DFT results

hybrid DFT (HSE06) predicts that cubic ScSeCl (space group F-43m) has a calculated smallest direct gap of 2.388 eV and a median energy of the optical transitions of 5.382 eV. hybrid DFT (HSE06) gives orthorhombic PbMgGeO4 (space group Pmc21) (remark: doubtful) a calculated smallest direct gap of 0.588 eV.